{"compound": "ordered K0.5Rb0.5SeO4F", "space_group": "P1, triclinic", "method": "DFT (LDA)", "remark": "doubtful: it includes the strain energy of another functional's geometry", "energy of mixing from RbSeO4F and KSeO4F in the P-1 structure [meV/atom]": 2.197}